DFT results

| Compound | Space group | Case | Functional | Remark | Result |
|---|---|---|---|---|---|
| GaN(10-10), with one NH2 on each top Ga and one H on each top N | - | etch step *Ga + *NH2 + HCl(g) + H2O(g) → *Ga-Cl + H2O(g) + NH3(g) (HCl turning NH2 into NH3, with H2O as the proton's relay), 0.99 nm² cell | r2SCAN+rVV10 | not checked against measurements; a higher saddle may lie on the way; a lower path may exist; the saddle covers only a later part of the step; the saddle covers only part of the step | reverse barrier from the adsorbed products 0.98 eV |
| AlH2F adsorbed on Al/Ru-terminated RuAl(110) | - | - | r2SCAN+rVV10//rev-vdW-DF2 | the same calculation in rev-vdW-DF2 missed its lab check; the slab's lower magnetic state isn't used | E_ads (negative if bound) -4.31 eV; formation energy, ΔE_form, using solid Al, HF gas and H2 gas as references -4.63 eV |
| bixbyite In2O3 | Ia-3 | Al on In's site next to W on In's site, charge +3, on the In site with 6 O at 2.13 to 2.23 Å | r2SCAN | such values missed their lab check, which had only other elements | initial-state In 3d BE shift vs. pristine bulk (one atom, 2.9 Å from defect center) 1.24 eV; initial-state In 3d BE shift vs. pristine bulk (one atom, 3.1 Å from defect center) 1.24 eV; initial-state In 3d BE shift vs. pristine bulk (one atom, 4.4 Å from defect center) 0.79 eV; initial-state In 3d BE shift vs. pristine bulk (one atom, 4.5 Å from defect center) 0.89 eV; initial-state In 3d BE shift vs. pristine bulk (one atom, 4.9 Å from defect center) 0.68 eV |
| zinc-blende GaP | F-43m | As on Ga's site, net spin 0 μB at charge +2 and 1 μB at charge +1 | HISS | the same atoms are lower as another defect; such values missed their lab check | full width at half maximum of the emission band at 0 K for electron capture at charge +2 0.22 eV; spectral width of the emission at T = 0 K (h⁺ capture, initial q = +1) 0.21 eV |
| a-Si3N4 surface at coverages of 4.3 nm⁻² for NH2 and 4.3 nm⁻² for NH | - | etch step (*N)3Si(NH2) + HCl(g) → (*N)3SiCl + NH3(g) (HCl replacing NH2), reaction site: Si, initial bonds to N: 1.72, 1.75, 1.77 and 1.77 Å, bond broken: 1.72 Å, cell area: 1.16 nm² | transition-state theory on r2SCAN+rVV10 | this method missed its lab check on barriers; a higher saddle may lie on the way; its edge-sharing tetrahedra may be unusually reactive; one patch of a glass that a learned potential made; one site of one small amorphous model; the saddle covers only a later part of the step; the surface is metastable, as it has a lower form | log₁₀[r(1 Torr, 600 °C)/s⁻¹] for reaction from the gas phase (r per free site) -0.8; base-10 logarithm of the first-order rate constant in s⁻¹ for reaction of the adsorbed reactant at 25 °C -17.4; base-10 logarithm of the first-order rate constant in s⁻¹ for reaction of the adsorbed reactant at 250 °C -4.2; base-10 logarithm of the first-order rate constant in s⁻¹ for reaction of the adsorbed reactant at 600 °C 2.9 |
| Ga2O3 in the amorphous phase | - | O atom (neighbours Ga at 1.83 Å (which has 4 O), Ga at 1.92 Å (4 O), Ga at 1.98 Å (5 O); 1.82 Å from the defect) at an O vacancy (charge +2; the missing O was bonded to 3 Ga; nearest metals Ga at 2.0 Å, Ga at 2.2 Å, Ga at 2.6 Å, Ga at 3.1 Å and Ga at 3.4 Å), broadened by 1 eV, energy scale aligned to the experimental peak of ZnO | LAK with a full core hole on r2SCAN geometries | not checked against measurements; a learned potential made the glass | σ_peak (O K-edge absorption, 1st of 3 peaks) 1.10 Mb; cross section at the 2nd of 3 maxima in the O K-edge NEXAFS 0.80 Mb; σ_peak (O K-edge XAS, peak 3 of 3) 0.39 Mb |
| amorphous HfO2 with 6.7 OH per nm², then modified (added HCl: 6.7 per nm²) | - | recoil ejection of H3O from the surface, 1.19 nm² cell at 0 K, H3O (no covalent bonds to the surface, O 0.41 Å under the highest atom) kicked as a whole along the outward normal | r2SCAN molecular dynamics | not checked against measurements; a learned potential made the glass | estimated final outward KE of escaped H2O following a recoil of 3.741 eV 0.11 eV; estimated final outward KE of escaped H3O following a recoil of 7.895 eV 0.26 eV; estimated final outward KE of escaped H3O following a recoil of 9.681 eV 2.31 eV |
| reaction Mo((CH3)3CN)2(N(CH3)2)2* → Mo(CH3C(CH2)(CH3)N)((CH3)3CN)(N(CH3)2)2* + H* on Si-terminated Mo5Si3(110) | - | - | rev-vdW-DF2 | this method missed its lab check; the barrier may be too low, as DFT didn't follow the whole path | Ea from the adsorbed reactant 1.08 eV; transition-state energy relative to the gas-phase reactant -1.20 eV |
| amorphous In-Ga-Zn oxide (In:Ga:Zn = 4:2:3) | - | O atom (bonded to 1 In and 2 Ga; 2.84 Å from the defect) at an O vacancy with one H 2.2 Å away (charge -1; as H on metal; the missing O was bonded to 1 In, 1 Ga and 2 Zn; the metals nearest to the vacant site are Zn at 1.4 Å, Ga at 1.5 Å, Zn at 2.0 Å, In at 2.4 Å and Zn at 3.4 Å) | HSE06 on r2SCAN geometries | such values missed their lab check; a learned potential made the glass; it may ionize in a larger cell; metals trap two of the electrons, and in HSE06 such forms are almost never as stable as charge +1 | C_Q(¹⁷O) 5.50 MHz |
| ZrSiO4 | I41/amd | Ge substituting for Zr (Ge_Zr), chemical potentials referenced to the elemental phases | r2SCAN with HSE06 band edges | not checked against measurements | defect formation energy E^f for a mid-gap Fermi level 8.93 eV; most stable charge state with the Fermi level at midgap 0.00 e |
| hydrogen-passivated Si(100)-2×1 surface with a single H on every dimer atom | - | Cl atom (bonded to Mo; Cl-Mo 2.25 Å; one of 2 alike) of intact adsorbed MoOCl4, surface coverage 0.85 nm⁻² | HSE06 ΔSCF on r2SCAN+rVV10 geometries | its lab check passed, but had no case like this; partly dissociated, with a bond stretched by over 18%; at best metastable, as a reacted form is lower; a bond of the surface opens; less sure, as electrons probably drifted into a level that the hole pulls down | EB(Cl 2p3/2) (adsorbate-free surface E_vac = 0, calibrated to one experimental line) 203.51 eV |
| In-Zn-O in the amorphous phase (In:Zn at. ratio 1:2) | - | O atom (bonded to 1 In and 3 Zn; 2.72 Å from the defect) at an O vacancy holding one H (charge -1; as H on metal; the missing O was bonded to 3 In and 2 Zn; nearest metals In at 1.8 Å, Zn at 2.1 Å, In at 2.3 Å, In at 2.8 Å and Zn at 2.9 Å) | r2SCAN | such values missed their lab check; a learned potential made the glass; it may ionize in a larger cell; metals trap two of the electrons, and in HSE06 such forms are almost never as stable as charge +1; the sign means little, as η is near 1 | C_Q(¹⁷O) -1.45 MHz; ηQ 0.95 |
| reaction AlH2(Cp)* → AlH2* + (Cp)* on Al-terminated Ni2Al3(10-11) | - | - | harmonic transition-state theory on RPBE//rev-vdW-DF2 | an adsorbate's ring lies on the surface, and has nearly left its metal; an earlier saddle may be higher; no saddle was found on the path | base-10 logarithm of the forward reaction rate constant in s⁻¹ at 200 °C 13.0; base-10 logarithm of the forward reaction rate constant in s⁻¹ at 300 °C 13.1; base-10 logarithm of the forward reaction rate constant in s⁻¹ at 400 °C 13.1 |
| In-Zn-O in the amorphous phase (In:Zn at. ratio 1:3) | - | In atom (bonded to 6 O at 2.14 to 2.30 Å), no defects, quench #7 | HSE06 on r2SCAN geometries | such values missed their lab check, which had only other elements; a learned potential made the glass | nuclear quadrupole interaction constant C_Q(¹¹⁵In) -183 MHz |
| reaction SiH3CH3* → CH3* + SiH3* on Si-terminated CoSi2(111) precovered with 0.7 iPr-dad per nm² | - | 1.49 nm² cell, iPr-dad: 1,4-diisopropyl-1,4-diazabutadiene | harmonic transition-state theory on RPBE//rev-vdW-DF2 | the reactant is unbound in this method, so this means little | base-10 logarithm of the forward reaction rate constant in s⁻¹ at 200 °C -11.6; base-10 logarithm of the forward reaction rate constant in s⁻¹ at 300 °C -7.6; base-10 logarithm of the forward reaction rate constant in s⁻¹ at 400 °C -4.7 |
| Ru | P63/mmc | in shear on (10-11) along [-12-10], other stresses relaxed | r2SCAN | past the first instability in r2SCAN | min. phonon freq. (14% shear strain, small-supercell q-points, excl. Γ acoustic modes, imaginary if < 0) -2.27 THz; min. phonon freq. (17.5% shear strain, small-supercell q-points, excl. Γ acoustic modes, imaginary if < 0) -3.61 THz |
| Al-O bond breaking by HF(aq) in Al2O3 modeled as an AlF2(H2O)-OAl(OH)2(H2O) cluster | - | extra explicit waters: 3, etchant: 1 M, path: new group binds to the metal first | r2SCAN-D4/SMD//B3LYP-D4 | this method missed its lab check; the metal has fewer neighbors than in many solids, so may react far more easily than its film; the metal may hold too few waters; ωB97M-V's barriers on metals are below measured ones; forms with a further bridge, which can be much lower, were left out | effective activation Gibbs energy at 25 °C (maximum rise above the lowest preceding minimum, reactants included) 39.6 kJ mol⁻¹; log10(k_Eyring/s⁻¹) per bond at 25 °C with 1 mol/L etchant 5.8 |
| isolated Mg adatom at the A-type step (square microfacet) of Hf(0001) | - | - | PBEsol | - | distance to the closest Hf atom at the foot of the step 3.05 Å; size of the Hirshfeld local spin moment at the step foot 0.00 μB |
| palladium diffusion along the CSL heterointerface of Ru(0001) and Ti-terminated TiN(111) | - | surface cell ratio 16:13, misorientation 13.9°, ε1 = 0.3% and ε2 = 0.3% in TiN | PBEsol | the same calculation in r2SCAN missed its lab check; an idealized interface | Ea along [2-1-10], with any defect formation energy included 4.17 eV; Ea along [01-10], with any defect formation energy included 4.17 eV; minimum activation energy over directions, referenced to bulk diffusion -1.12 eV; difference between grain-boundary and bulk activation energies plus segregation energy (lowest-barrier direction) -1.73 eV |
| Nb_Mg-doped MgZnO2 (Pmc2_1, 3.12% of Mg sites, 6.6×10^20 cm^-3) | - | ordered alloy supercell, periodic charge-neutral doping, pristine r2SCAN lattice constants, SOC not included | LAK on r2SCAN geometries | the same calculation in HSE06 missed its lab check | EF − EV 3.570 eV; optical band gap widening 0.720 eV; electron optical effective mass 0.445 m_0; unscreened free-carrier plasma energy 1.43 eV |
| beta-SiC | - | Zr substituting for Si (Zr_Si), charge-neutral | r2SCAN + T-matrix | not checked against measurements | lowest-lying phonon scattering resonance frequency, phase-shift derived, sharp or broad 4.8 THz |
| In-Ga-O in the amorphous phase (In:Ga at. ratio 2:1) | - | O atom (bonded to 3 In; 3.52 Å from the defect) at interstitial H (charge -1; as H on metal; nearest metals In at 1.9 Å, In at 1.9 Å, Ga at 2.3 Å, In at 3.2 Å and Ga at 3.3 Å) | HSE06 on r2SCAN geometries | such values missed their lab check; a learned potential made the glass; usually not the lowest form at this charge | C_Q(¹⁷O) 5.56 MHz |
| clean Ge(100)-p(2×2) surface with asymmetric dimers | - | C atom (bonded to 3 H and Al; one of 2 alike) of intact adsorbed AlMe2Cl, surface coverage 0.78 nm⁻² | r2SCAN ΔSCF on r2SCAN+rVV10 geometries | its lab check passed, but had no case like this; at best metastable, as a reacted form is lower | EB(C 1s) (adsorbate-free surface E_vac = 0, calibrated to one experimental line) 288.06 eV |
| TiB2 | P6/mmm | Nb diffusion via vacancies, Ti-substitutional, in a pair with V_Ti, rich limits at Δμi = 0 or zero vacancy formation energy, whichever is reached first, without other compounds | RPBE on r2SCAN geometries | the same calculation in r2SCAN missed its lab check; may not be converged with the cell's size; diffusion in real samples may be far faster | diffusion activation energy at the equilibrium vacancy concentration under Ti-rich conditions 11.73 eV; diffusion activation energy at the equilibrium vacancy concentration under B-rich conditions 8.62 eV |